compound, system, theory, remark, log10 of the uptake rate on TiN(100) over that on Si₃N₄ at 250 °C, log10 of the uptake rate on TiN(100) over that on Si₃N₄ at 400 °C
clean TiN(100) slab versus an a-Si₃N₄ slab with mixed termination (4.3 NH₂ + 4.3 NH per nm²), "initial uptake of MoF6 after the inhibitor butanethiol (100 Pa; a layer with a one-molecule gap in each cell wherever it stays), 10 Pa precursor partial pressure", transition-state theory on optB88-vdW//r2SCAN+rVV10 (no better than guessing on published processes), "r2SCAN+rVV10 missed its lab check on sticking probabilities; first steps on ideal surfaces, not a film's selectivity; one patch of a glass that a learned potential made; the slab has a lower form; this approach missed its lab check on selectivity; uptake on TiN(100) is rough", 0.5, 1.8